La3B2N3 (P2/m); HSE; net magnetization: 0.00 Bohr magnetons per atom
AgBiO2 (P2_1/m); HSE06 with spin-orbit coupling; computed band gap: 2.24 eV
weberite-type Sm3NbO7 (Cmcm); r²SCAN (remark: 4f moments left out); net magnetization: 0.00 Bohr magnetons per atom
Nd2SiS (I4_1/amd); r2SCAN+rVV10 (remark: 4f moments left out); net magnetization: 0.00 Bohr magnetons per atom
ThPtAl3 (I4mm); r²SCAN; bulk modulus K: 119 GPa
Mg4PdGa (F-43m); r²SCAN; volume per atom: 19.2 Å³/atom
Zr7Rh3 (P6_3mc); r²SCAN; volume per atom: 20.9 Å³/atom
KNaCl2 (10-17) (R-3m); r²SCAN; E_surf: 0.26 J m-2
Li2ZnSiO4 (lithium zinc silicate) (Pc); HSE; computed band gap: 5.90 eV
ZnTiN2 (R-3m); r²SCAN; formation energy from the elements: -0.95 eV/atom
Ba5Bi5O13 (C2), Mg interstitial defect; the study of a defect (r2SCAN, against HSE06's band edges); formation energy of the defect with the Fermi level at mid-gap, under growth conditions that favour it: 1.83 eV; interstitial formation energy at mid-gap (elemental reference): -2.99 eV
W3Fe2Si3 (P6_3/mcm); r²SCAN (remark: the magnetic order is undecided); net magnetization: 0.54 Bohr magnetons per atom